First-principles data

Task: estimate the r2SCAN+rVV10 result for Ni substituting for Si (next to 3 Cr, 5 Ge and 2 W) in WCrGe2Si2 in Amm2 (1 in 12) (remark: doubtful).
Answer: net spin moment of the cell 4.067 μB

Task: estimate the DFT (LDA) result for Se substituting for S (site 5 of 6) in HfNbSnS6 in P3m1 (1 in 24) (remark: doubtful: it includes the strain energy of another functional's geometry).
Answer: substitution energy 0.4 eV

Q: What does DFT-PBEsol give for titanium at the tantalum position (Ti_Ta) in orthorhombic aluminum orthotantalate in Cmmm, #65 (site fraction 1/4)?
A: The substitution energy is 1.3 eV.

Task: estimate the optB88-vdW result for silicon at the arsenic position (Si_As) in trigonal K2As2SnS6 in P-3, #147 (site fraction 1/6).
Answer: substitution energy 0.1 eV

Task: estimate the DFT-PBEsol result for a neutral Zr vacancy (site 1 of 3) in Zr5Al2C3 in R-3m (30-atom cell, from the pure elements).
Answer: defect formation energy 8.1 eV

Q: What does PET-OMat-S+D3(BJ) (machine-learned potential) give for Na4Ni2AlGaF14 in C2/m (remark: not the ground state)?
A: The shear modulus (Hill average) is 37.45 GPa, the Young's modulus (Hill average) is 94.87 GPa, the highest zone-centre vibration of the computed cell is 634.4 cm⁻¹ and the energy of mixing from Na2NiAlF7 and Na2NiGaF7 in the Imma structure is -0.167 meV/atom.

Task: estimate the DFT-PBEsol result for the (100) orthorhombic lithium gallium disulfide surface in Pmn21, #31 (17.1 Å slab).
Answer: ionization potential 6.0 eV

Task: estimate the rSCAN result for a nanosheet of TaSnS4.
Answer: density of states within about 0.4 eV of the Fermi level 0.326 states/eV per atom

Q: What does DFT-PBEsol give for bismuth at the zirconium position (Bi_Zr) in orthorhombic zirconium(IV) oxide in Ccce, #68 (biaxial ε_∥ = +2% on (110), doping level 1/8)?
A: The net spin moment of the cell is 1 μB and the largest spin moment on one atom is 0.170 μB.

Task: estimate the DFT-PBE result for a neutral Pb vacancy in Pb2TiNbO6 in P4/mmm (30-atom cell, from the pure elements) (remark: doubtful: it includes the strain energy of another functional's geometry).
Answer: defect formation energy -0.7 eV

Task: estimate the DFT-PBEsol result for tetragonal Mg3H2Cl4 in I4/mmm, #139.
Answer: lattice constant a 7.288 Å, lattice constant c 7.257 Å, density 1.868 g/cm³, mean distance to the nearest neighbour 2.132 Å and shortest distance between two atoms 1.814 Å

Q: What does DFT-PBEsol give for neutral molybdenum on the selenium site (Mo_Se) (4-fold site) in lacunar spinel Mo4GaSe8 (26-site supercell)?
A: The net spin moment of the cell is 0.003 μB and the largest spin moment on one atom is 0.001 μB.